Simulation summary

[r2SCAN+rVV10//rev-vdW-DF2] the reaction Ir(acac)(CO)2* → Ir(CH3C(O)CC(CH3)O)(CO)2* + H* on Ir(111) precovered with 1.2 acac per nm², 1.61 nm² cell, acac: acetylacetonate (remark: the same calculation in rev-vdW-DF2 missed its lab check on clean surfaces' barriers): activation barrier from the adsorbed reactant = 0.78 eV, energy of the transition state relative to the gas-phase reactant = -2.54 eV, energy of the transition state less that on the clean surface, both relative to the gas = 0.03 eV
[PBEsol on r2SCAN geometries] Ag_Ta in a-Ta₅₀Si₂₀N₃₀, site-averaged (remark: not checked against measurements; a learned potential made the glass; some hops differ from the host atom's; sites were chosen for an easy hop of the host's atom): binding energy to a neighbouring Ta vacancy (positive if they attract) = 0.46 eV